DFT results

hexagonal 2H-WSe2 (P63/mmc) with Se sites 1% occupied by N (3.2×10²⁰ dopants/cm³), periodically doped bulk layered solid, neutral dopants, cell held at the pristine r2SCAN+rVV10 size and shape, no spin-orbit interaction
functional: TASK on r²SCAN+rVV10 geometries
remark: not checked against measurements; its carriers are neither clearly free nor bound
energy of the electron valley a fraction 0.25 from K toward H, referenced to the CBM, undoped host: 0.186 eV
change on doping in the energy of the conduction valley at 0.25 of the way from K to H relative to the band edge: -0.027 eV
depth of the K valence valley below the VBM, undoped host: 0.222 eV

W-site-doped 2H-WS2 (P63/mmc) with an atomic ratio V/(W + V) of 3.12% (5.7×10²⁰ cm⁻³), periodically doped bulk layered solid, neutral dopants, cell held at the pristine r2SCAN+rVV10 size and shape, no spin-orbit interaction
functional: LAK on r²SCAN+rVV10 geometries
remark: not checked against measurements
energy of the electron valley a fraction 0.25 from K toward H, referenced to the CBM, undoped host: 0.163 eV
change on doping in the energy of the conduction valley at 0.25 of the way from K to H relative to the band edge: -0.031 eV

hexagonal 2H-WS2 (P63/mmc) with S sites 1% occupied by N (3.7×10²⁰ dopants/cm³), periodically doped bulk layered solid, neutral dopants, cell held at the pristine r2SCAN+rVV10 size and shape, no spin-orbit interaction
functional: LAK on r²SCAN+rVV10 geometries
remark: not checked against measurements
energy of the electron valley a fraction 0.25 from K toward H, referenced to the CBM, undoped host: 0.164 eV
change on doping in the energy of the conduction valley at 0.25 of the way from K to H relative to the band edge: -0.039 eV

hexagonal 2H-MoSe2 (P63/mmc) with Se sites 2.08% occupied by Br (6.7×10²⁰ dopants/cm³), periodically doped bulk layered solid, neutral dopants, cell held at the pristine r2SCAN+rVV10 size and shape, no spin-orbit interaction
functional: TASK on r²SCAN+rVV10 geometries
remark: not checked against measurements; its carriers are neither clearly free nor bound
energy of the electron valley a fraction 0.25 from K toward H, referenced to the CBM, undoped host: 0.032 eV
depth of the K valence valley below the VBM, undoped host: 0.330 eV
change on doping of the energy by which the K valence valley sits below EV: -0.009 eV

hexagonal 2H-MoSe2 (P63/mmc) with Se sites 1% occupied by P (3.2×10²⁰ dopants/cm³), periodically doped bulk layered solid, neutral dopants, cell held at the pristine r2SCAN+rVV10 size and shape, no spin-orbit interaction
functional: r²SCAN on r²SCAN+rVV10 geometries
remark: not checked against measurements
energy of the electron valley a fraction 0.25 from K toward H, referenced to the CBM, undoped host: 0.179 eV
change on doping in the energy of the conduction valley at 0.25 of the way from K to H relative to the band edge: -0.011 eV
depth of the K valence valley below the VBM, undoped host: 0.323 eV
change on doping of the energy by which the K valence valley sits below EV: 0.027 eV

hexagonal 2H-WS2 (P63/mmc) with S sites 2.08% occupied by Sb (7.7×10²⁰ dopants/cm³), periodically doped bulk layered solid, neutral dopants, cell held at the pristine r2SCAN+rVV10 size and shape, no spin-orbit interaction
functional: HSE06 on r²SCAN+rVV10 geometries
remark: not checked against measurements
energy of the electron valley a fraction 0.25 from K toward H, referenced to the CBM, undoped host: 0.122 eV
change on doping in the energy of the conduction valley at 0.25 of the way from K to H relative to the band edge: 0.047 eV